First-principles data

[r2SCAN+rVV10] P21/c-phase Hf₀.₅Zr₀.₅O₂ doped with calcium (3.12% of cations), with oxygen vacancies on 1.56% of oxygen sites for charge compensation and on another 1.56% without compensation, cell and ions relaxed to zero stress, single Zr₁₆Hf₁₅CaO₆₂ SQS cell: effective coordination number of Ca = 5.9, mean bond length of Ca = 2.272 Å, effective coordination number of Hf = 6.5, mean bond length of Hf = 2.121 Å, effective coordination number of Zr = 6.5, mean bond length of Zr = 2.138 Å
[r2SCAN+rVV10] polar orthorhombic (Pca21) ZrO2 with Ca on 6.25% of the cation sites and W on 6.25% of the cation sites, stress-free, one quasi-random Zr28Ca2W2O64 cell: effective coordination number of Ca = 6.7, mean bond length of Ca = 2.300 Å, effective coordination number of Zr = 6.6, mean bond length of Zr = 2.142 Å, effective coordination number of W = 6.2, mean bond length of W = 1.968 Å
[r2SCAN+rVV10] monoclinic (P21/c) ZrO2 with Ca on 3.12% of the cation sites and compensating vacancies on 1.56% of the O sites, clamped to the polar phase's (001) plane at +2% biaxial strain, in its own lowest orientation, one quasi-random Zr31CaO63 cell: effective coordination number of Ca = 5.9, mean bond length of Ca = 2.272 Å, effective coordination number of Zr = 6.6, mean bond length of Zr = 2.137 Å, effective coordination number of O = 3.4, mean bond length of O = 2.142 Å
[r2SCAN+rVV10] polar orthorhombic (Pca21) Hf0.5Zr0.5O2 with Ca on 3.12% of the cation sites and compensating vacancies on 1.56% of the O sites, (111) film at -2% biaxial strain, one quasi-random Zr16Hf15CaO63 cell: effective coordination number of Ca = 6.0, mean bond length of Ca = 2.282 Å, effective coordination number of Hf = 6.7, mean bond length of Hf = 2.115 Å, effective coordination number of Zr = 6.7, mean bond length of Zr = 2.130 Å
[r2SCAN+rVV10] HfO₂ (polar orthorhombic Pca2₁) doped with Ca on 3.12% of the cation sublattice and charge-balanced by vacancies on 1.56% of O sites, polar-phase (001) in-plane lattice, ε_∥ = +2%, this phase in its lowest-energy epitaxial orientation, single quasirandom Hf₃₁CaO₆₃ supercell: effective coordination number of Ca = 5.9, mean bond length of Ca = 2.310 Å, effective coordination number of Hf = 6.6, mean bond length of Hf = 2.135 Å, effective coordination number of O = 3.3, mean bond length of O = 2.137 Å
[r2SCAN+rVV10] Hf₀.₅Zr₀.₅O₂ (polar orthorhombic Pca2₁) doped with Ca on 6.25% of the cation sublattice and charge-balanced by vacancies on 3.12% of O sites, (001) film, ε_xx = ε_yy = 0%, single SQS cell (Hf₁₅Zr₁₅Ca₂O₆₂): effective coordination number of Ca = 5.9, mean bond length of Ca = 2.308 Å, effective coordination number of Hf = 6.6, mean bond length of Hf = 2.125 Å, effective coordination number of Zr = 6.5, mean bond length of Zr = 2.139 Å
[r2SCAN+rVV10] MgO/CaO superlattice (rock salt, (110) orientation), 3 and 1 cation planes in turn, stress-free, space group Pmmm (remark: not checked against measurements): effective coordination number of Ca = 6, largest displacement of Ca from its ideal site = 0.00 Å, largest displacement of O from its ideal site = 0.15 Å
[r2SCAN+rVV10] La-substituted CaTiO₃ perovskite (2 La replacing Ca, 1 Ca vacancy, 8-f.u. cell), Pmm2 symmetry, lowest in energy of the configurations tested, relaxed at zero stress (remark: not checked against measurements): effective coordination number of Ca = 7.3, largest displacement of Ca from its ideal site = 0.42 Å, mean bond length of Ti = 1.939 Å, shortest bond of Ti = 1.830 Å, effective coordination number of Ti = 5.6, largest displacement of Ti from its ideal site = 0.19 Å
[r2SCAN+rVV10] wurtzite Al0.75Sc0.25N with Ca on 4.17% of the cation sites and Hf on 4.17% of the cation sites, stress-free, one quasi-random Al32Sc12Hf2Ca2N48 cell: effective coordination number of Ca = 4.1, mean bond length of Ca = 2.261 Å, effective coordination number of N = 3.7, mean bond length of N = 1.946 Å
[r2SCAN+rVV10] tetragonal P42/nmc HfO₂ with Ca substituting 6.25% of the cation sites and charge-compensating vacancies on 3.12% of the O sites, polar-phase (001) in-plane lattice, ε_∥ = 0%, this phase in its lowest-energy epitaxial orientation, single quasirandom Hf₃₀Ca₂O₆₂ supercell (remark: the tetragonal cell is distorted, and is tetragonal only on average): effective coordination number of Ca = 6.9, mean bond length of Ca = 2.387 Å, effective coordination number of Hf = 6.6, mean bond length of Hf = 2.130 Å, effective coordination number of O = 3.4, mean bond length of O = 2.138 Å
[r2SCAN+rVV10] antipolar o-ZrO₂ (Pbca) with 9.38% Ca cation substitution compensated by 4.69% vacancies on the O sublattice, cell and ions relaxed to zero stress, single Zr₂₉Ca₃O₆₁ SQS cell: effective coordination number of Ca = 6.5, mean bond length of Ca = 2.343 Å, effective coordination number of Zr = 6.5, mean bond length of Zr = 2.139 Å, effective coordination number of O = 3.4, mean bond length of O = 2.149 Å
[r2SCAN+rVV10] P21/c HfO₂ with 9.38% of the cations replaced by Ca, charge-balanced by O vacancies at 4.69% site concentration, cell and ions relaxed to zero stress, single Hf₂₉Ca₃O₆₁ SQS cell: effective coordination number of Ca = 6.3, mean bond length of Ca = 2.338 Å, effective coordination number of Hf = 6.4, mean bond length of Hf = 2.112 Å, effective coordination number of O = 3.3, mean bond length of O = 2.121 Å
[r2SCAN+rVV10] HfO₂ (polar orthorhombic Pca2₁) doped with Ca on 6.25% of the cation sublattice and charge-balanced by vacancies on 3.12% of O sites, cell and ions relaxed to zero stress, single Hf₃₀Ca₂O₆₂ SQS cell: effective coordination number of Ca = 5.9, mean bond length of Ca = 2.303 Å, effective coordination number of Hf = 6.6, mean bond length of Hf = 2.124 Å, effective coordination number of O = 3.4, mean bond length of O = 2.128 Å